DFT results

Crystal  Space group  Theory  Result
BaNiP2  #51  a fit to the RPA's screening (on r2SCAN's bands)  reciprocal screening length 1.22 Å⁻¹
HfBeSi  #109  r2SCAN+rVV10  K0 154 GPa
Zr5BC4  I4/m  r2SCAN  intrinsic resistivity at 300 K 12 μΩ·cm
CaLa2Ta2N6  #139  r2SCAN  crystallographic density Dx 7.79 g/cm3; energy relative to the most stable decomposition products 14 meV atom⁻¹; cohesive energy 6.50 eV per atom